Simulation summary

| crystal | symmetry | method | modulus of rigidity [GPa] | modulus of elasticity in tension [GPa] | Poisson ratio | crystal density [g/cm^3] | bulk modulus (K) [GPa] | universal anisotropic index |
|---|---|---|---|---|---|---|---|---|
| Sc<sub>2</sub>TiO<sub>5</sub> | Cmcm, no. 63 | DFT-r2SCAN | 69.6 | 185 | 0.33 | 3.62 | 176 | 1.0 |